First-principles data

Q: What does HSE06 give for tetragonal TiCdLiNaO4 (I-4) (biaxially strained by +1.5% in the (001) plane)?
A: The theoretical band gap is 4.43 eV.

Task: estimate the optPBE-vdW result for Hf2S (P63/mmc).
Answer: cell volume per atom 19.7 Å³ per atom